When an O atom (bonded to C and Hf, and to Si of the surface) of intact adsorbed Hf(MeCp)2Me(OMe) on amorphous SiO<sub>2</sub> surface at a coverage of 4.1 F atoms per nm² (adsorbed at an areal density of 0.69/nm²) is calculated with r²SCAN ΔSCF on r²SCAN+rVV10 geometries (remark: its lab check passed, but had no case like this; one small patch, and a learned potential made the glass; the surface is metastable, as it has a lower form; partly dissociated, with a bond stretched by over 18%), the O 1s BE (vs. E<sub>vac</sub> of the adsorbate-free surface, one-point calibration to experiment) is 538.62 eV, the ΔE<sub>B</sub>(O 1s) relative to the substrate line is -0.18 eV, the ΔBE_initial(O 1s) vs. substrate peak is 0.29 eV and the final-state relaxation term in BE(O 1s) − BE(substrate O 1s) is -0.47 eV.